Simulation summary

At the r²SCAN+rVV10 level, tetragonal AlGaMgN₄Si in I4̄ shows an incompressibility of 200 GPa.

According to r2SCAN, orthorhombic BBaO₃ in Pnma has an incompressibility of 55 GPa.

At the r2SCAN level, cubic ordered Hf₀.₅Ti₀.₅Os in Fm3̄m shows an incompressibility of 246 GPa.

At the r²SCAN+rVV10 level, NdAsSe in Imm2 shows an incompressibility of 76 GPa.